DFT results

We ran rev-vdW-DF2//r2SCAN+rVV10 on tetrakis(dimethylamido)hafnium adsorbed on a full inhibitor layer of 1-hexyne (bound by BuCCH + OH* → C6H9* + H2O; 5.0 per nm²) on amorphous HfO2 with 6.7 OH per nm² (1.19 nm² cell) (remark: not checked against measurements; one patch of a glass that a learned potential made) and found that its molecular adsorption energy (negative if bound) is -0.69 eV.

We ran r2SCAN+rVV10 on the reaction C6H9* + H2 → BuCCH + H* at a full inhibitor layer of 1-hexyne (bound by BuCCH → C6H9* + ½ H2; 5.6 per nm²) on bare TiN(100) slab (1.78 nm² supercell) and found that its H-C distance at the transition state (a bond that the reaction forms) is 1.34 Å, its H-H distance at the transition state (a bond that the reaction breaks) is 1.03 Å, its C-Ti distance at the transition state (a bond that the reaction breaks) is 2.23 Å, its lower bound on the transition state's imaginary frequency is 863 cm-1 and its zero-point correction to the transition-state energy (relative to the separated reactants) is 0.06 eV.

We ran optB88-vdW//r2SCAN+rVV10 on the reaction O-H* + Ru(EtCp)2 → O-Ru(EtCp)* + EtCpH (Ru(EtCp)2 = bis(ethylcyclopentadienyl)ruthenium) at a full inhibitor layer of (dimethylamino)dimethyl(3,3,3-trifluoropropyl)silane (bound by SiMe2(C2H4CF3)(NMe2) + H* → SiC5H10F3* + C2H7N; 2.1 per nm²), less one molecule per cell, on amorphous SiO2 with 4.1 OH per 100 Å² of surface (1.45 nm² supercell) (remark: not checked against measurements; one patch of a glass that a learned potential made; the slab has a lower form) and found that its reaction energy (from the separated reactants to the adsorbed products) is -0.15 eV and its reaction energy (from the separated reactants to the separated products) is 1.37 eV.

When the reaction [C6H5N]H* + Ta(NMe2)5 → [C6H5N]Ta(NMe2)4* + HNMe2 (Ta(NMe2)5 = pentakis(dimethylamido)tantalum) at a full inhibitor layer of aniline (bound by aniline → C6H6N* + ½ H2; 5.4 per nm²) on bare Cu(111) (1.48 nm² cell) is calculated with rev-vdW-DF2//r2SCAN+rVV10 (remark: not checked against measurements; a lower path may exist; an inhibitor lifts off the surface, over an unknown barrier; from a constrained structure, not a true saddle; includes a rearrangement of the surface; its electronic state is in doubt), the transition-state energy (relative to the separated reactants) is 7.77 eV and the activation barrier (from the adsorbed state) is 8.33 eV.

We ran transition-state theory on rev-vdW-DF2//r2SCAN+rVV10 on the reaction Si(OH)(OtBu)3 → Si(OH)(OtBu)2* + OtBu* (Si(OH)(OtBu)3 = tris(tert-butoxy)(hydroxy)silane) at a full inhibitor layer of butanethiol (bound by BuSH → C4H9S* + ½ H2; 6.1 per nm²), less one molecule per cell, on clean tungsten (110) surface (1.48 nm² supercell, gas pressure 10 Pa) (remark: not checked against measurements; a surface atom is drawn up, over an unknown barrier; from a constrained structure, not a true saddle; the final products' energy is unknown; the reference layer relaxed to a lower form; with estimated vibrations) and found that its log10 of the net rate per site in s⁻¹, ignoring competing reactions (150 °C) is -84.0, its log10 of the net rate per site in s⁻¹, ignoring competing reactions (250 °C) is -68.8 and its log10 of the net rate per site in s⁻¹, ignoring competing reactions (350 °C) is -58.4.

When the reaction Mn(EtCp)2 → C14H17Mn* + H* (by C-H scission; Mn(EtCp)2 = bis(ethylcyclopentadienyl)manganese) on clean ruthenium (0001) surface (1.01 nm² supercell, gas pressure 10 Pa) is calculated with transition-state theory on r2SCAN+rVV10 (remark: this method missed its lab check on sticking probabilities; crowded by its periodic images; other bonds change too; the adsorbed molecule has a nearly broken bond; the gas's spin state is unsure), the log10 of the net rate per site in s⁻¹, ignoring competing reactions (150 °C) is 4.2, the log10 of the net rate per site in s⁻¹, ignoring competing reactions (250 °C) is 4.2, the log10 of the net rate per site in s⁻¹, ignoring competing reactions (350 °C) is 4.1 and the log10 of the net rate per site in s⁻¹, ignoring competing reactions (450 °C) is 4.1.